compound & case & functional & remark & result \\
\hline
5-layer stack of MoSe₂ in AbA BcB CaC AbA CaC stacking & stacking listed bottom to top, anions in uppercase & r2SCAN+rVV10 & - & out-of-plane distance between the interfacial atomic planes of layers 1 and 2 from the bottom 3.251 Å; out-of-plane distance between the interfacial atomic planes of layers 2 and 3 from the bottom 3.244 Å; out-of-plane distance between the interfacial atomic planes of layers 3 and 4 from the bottom 3.244 Å; out-of-plane distance between the interfacial atomic planes of layers 4 and 5 from the bottom 3.251 Å \\
4-layer GaSe with AbbA CaaC AbbA BccB stacking & stacking listed bottom to top, anions in uppercase & optB86b-vdW & not checked against measurements; sensitive to the choice of valence shells & out-of-plane distance between the interfacial atomic planes of layers 1 and 2 from the bottom 3.214 Å; out-of-plane distance between the interfacial atomic planes of layers 2 and 3 from the bottom 3.210 Å; out-of-plane distance between the interfacial atomic planes of layers 3 and 4 from the bottom 3.213 Å \\
5-layer stack of InSe in AbbA BccB AbbA CaaC AbbA stacking & stacking listed bottom to top, anions in uppercase & rev-vdW-DF2 & not checked against measurements; sensitive to the choice of valence shells & out-of-plane distance between the interfacial atomic planes of layers 1 and 2 from the bottom 3.010 Å; out-of-plane distance between the interfacial atomic planes of layers 2 and 3 from the bottom 3.007 Å; out-of-plane distance between the interfacial atomic planes of layers 3 and 4 from the bottom 3.008 Å; out-of-plane distance between the interfacial atomic planes of layers 4 and 5 from the bottom 3.012 Å \\
a 4-layer stack of GaS in AbbA BaaB AccA CaaC stacking & sites lettered from the bottom, anions in capitals & r2SCAN+rVV10 & - & out-of-plane distance between the interfacial atomic planes of layers 1 and 2 from the bottom 3.209 Å; out-of-plane distance between the interfacial atomic planes of layers 2 and 3 from the bottom 3.182 Å; out-of-plane distance between the interfacial atomic planes of layers 3 and 4 from the bottom 3.210 Å \\
6-layer WSe₂ with stacking sequence AbA-BcB-AbA-BcB-CaC-AbA & stacking listed bottom to top, anions in uppercase & LDA & not checked against measurements & out-of-plane distance between the interfacial atomic planes of layers 1 and 2 from the bottom 3.076 Å; out-of-plane distance between the interfacial atomic planes of layers 2 and 3 from the bottom 3.086 Å; out-of-plane distance between the interfacial atomic planes of layers 3 and 4 from the bottom 3.088 Å; out-of-plane distance between the interfacial atomic planes of layers 4 and 5 from the bottom 3.085 Å; out-of-plane distance between the interfacial atomic planes of layers 5 and 6 from the bottom 3.077 Å \\